Computed values

Q: What does PBEsol give for a (010) slab of ordered Cd₀.₈Zn₀.₂S₀.₈Se₀.₂ (Imm2) (4.1 Å slab)?
A: The conduction band minimum below the vacuum level is 3.79 eV.

Q: What does HISS give for a (010) slab of MgCu₂SiSe₃Te (Cm) (12.2 Å slab)?
A: The conduction band minimum below the vacuum level is 3.49 eV.